{"formula": "Sr3InAs3", "sg": "Pnma", "xc": "r²SCAN+rVV10", "E_f [eV/atom]": -1.22}
{"formula": "NaCuO2", "sg": "C2/m", "xc": "r²SCAN+U", "E_f [eV/atom]": -1.14}
{"formula": "CuHgTeBr", "sg": "Pmma", "xc": "HSE06+D3", "E_f [eV/atom]": -0.29}
{"formula": "Zr5AlGe2N", "sg": "Cmcm", "xc": "r2SCAN", "E_f [eV/atom]": -1.05}
{"formula": "Sc4AlN4", "sg": "I4/mmm", "xc": "r2SCAN", "E_f [eV/atom]": -1.88}
{"formula": "PdAl2Te4", "sg": "I4/m", "xc": "HSE06+D3", "E_f [eV/atom]": -0.46}
{"formula": "TbCrO4", "sg": "I4_1/amd", "xc": "r²SCAN+rVV10", "E_f [eV/atom]": -2.89}
{"formula": "LaAsS", "sg": "Pnma", "xc": "r²SCANh", "E_f [eV/atom]": -1.95}
{"formula": "4H-Si", "sg": "P63/mmc", "xc": "r2SCAN", "E_f [eV/atom]": 0.00}
{"formula": "Hf2AsN2", "sg": "R-3m", "xc": "vdW-DF3-opt2", "E_f [eV/atom]": -1.14}
{"formula": "Mg3CdZn2Te6", "sg": "Cm", "xc": "r²SCAN+rVV10", "E_f [eV/atom]": -0.76}
{"formula": "CsBaLaTe7", "sg": "Cmcm", "xc": "rev-vdW-DF2", "E_f [eV/atom]": -0.93}
{"formula": "TiTaN2", "sg": "P4/mmm", "xc": "r2SCAN", "E_f [eV/atom]": -1.50}
{"formula": "SiAs", "sg": "C2/m", "case": "NSP calculation", "xc": "r²SCAN+rVV10", "E_f [eV/atom]": -0.09}
{"formula": "Li3Ti4O8", "sg": "P-4m2", "xc": "r2SCAN", "E_f [eV/atom]": -2.96}
{"formula": "LaBi2", "sg": "C2/m", "xc": "r²SCAN+rVV10", "E_f [eV/atom]": -0.89}
{"formula": "Sr2IrO4", "sg": "Cmce", "xc": "r2SCAN", "E_f [eV/atom]": -2.19}
{"formula": "KYMg2S4", "sg": "P-3m1", "xc": "r2SCAN", "E_f [eV/atom]": -1.89}
{"formula": "Al3Si2", "sg": "R-3m", "xc": "r2SCAN", "E_f [eV/atom]": 0.26}
{"formula": "TmGaAl", "sg": "P-6m2", "xc": "r2SCAN", "E_f [eV/atom]": -0.63}
{"formula": "CaMnNH", "sg": "P2_1/m", "xc": "r2SCAN", "E_f [eV/atom]": -0.71}
{"formula": "Rh6Sn5Bi", "sg": "P3", "xc": "r2SCAN", "E_f [eV/atom]": -0.35}
{"formula": "SO2", "sg": "Imm2", "xc": "HSE06+D3", "E_f [eV/atom]": -0.98}
{"formula": "NaLiMg2Al(PO4)3", "sg": "Iba2", "xc": "r2SCAN", "E_f [eV/atom]": -2.72}
{"formula": "SrSnN2", "sg": "R-3m", "xc": "r²SCAN+rVV10", "E_f [eV/atom]": -0.51}
{"formula": "Ti2IrCuGe2", "sg": "I-42d", "xc": "r2SCAN", "E_f [eV/atom]": -0.61}
{"formula": "HgCl2", "sg": "Pnnm", "xc": "r2SCAN", "E_f [eV/atom]": -0.79, "expt.": "HgCl2 (orthorhombic, Pnma): formation enthalpy = -224.3 kJ/mol"}
{"formula": "SbBrCl2", "sg": "Pnma", "xc": "HSE06+D3", "E_f [eV/atom]": -0.87}
{"formula": "L12 Fe3Ge", "xc": "r2SCAN", "E_f [eV/atom]": -0.07}
{"formula": "NaSiB6", "sg": "Cmce", "xc": "r²SCAN+rVV10", "E_f [eV/atom]": -0.10}
{"formula": "NiMnF6", "sg": "R-3", "xc": "r²SCAN+U", "E_f [eV/atom]": -2.46}
{"formula": "AlSbTe", "sg": "Pnma", "xc": "rev-vdW-DF2", "E_f [eV/atom]": -0.26}